## V_O near the a-Al2O3/a-In3GaZn2O8 interface, 2.8 Å deep in the a-In3GaZn2O8 layer measured from interface 2, bonded to 1 Ga, 1 In and 1 Zn
TASK results
remark: one site in one model; shallow levels aren't counted; includes a wider rearrangement of the stack; a lower structure may be missing
most stable defect charge state with the Fermi energy at the amorphous In3GaZn2O8 valence-band edge: 2 e
most stable charge state when EF lies at the CBM of a-In3GaZn2O8: 0.00 e

## V_O near the a-HfO2/a-In3GaZn2O8 interface, z = 2.8 Å into a-In3GaZn2O8 (z = 0 at interface 2), bonding neighbors: 3 In, 1 Zn
TASK results
remark: one site in one model; shallow levels aren't counted; a lower structure may be missing
most stable defect charge state with the Fermi energy at the amorphous In3GaZn2O8 valence-band edge: 2 e
most stable charge state when EF lies at the CBM of a-In3GaZn2O8: 0.00 e